First-principles data

When substitutional N on the O site (N_O) in Na₂HgO₂ (I4/mmm, #139) is calculated with r2SCAN with HSE06 band edges, the (+2/+1) charge transition level above the VBM is 0.57 eV, the (+2/+1) charge transition level below the CBM is 2.39 eV, the (+1/0) charge transition level above the VBM is 0.81 eV, the (+1/0) charge transition level below the CBM is 2.15 eV, the (0/−1) charge transition level above the VBM is 2.44 eV and the (0/−1) charge transition level below the CBM is 0.52 eV.
When the (100) surface of C15 CaPd₂ (terminated by half a layer of Ca, with 2 Pd beneath) is calculated with r2SCAN, the outward displacement of the outermost Ca atoms relative to the slab centre is -0.26 Å.